First-principles data

LiMnO4 [Cmcm], Mg_Li center, 1 in 8; r²SCAN; computed max. energy gap near EF: 1.683 eV; computed energy separation between the highest filled and lowest empty states: 0.000 eV
RbLiCdS2 [I-4m2], Na substituting for Li, 1 in 5; HSE; computed max. energy gap near EF: 2.947 eV; computed energy separation between the highest filled and lowest empty states: 2.947 eV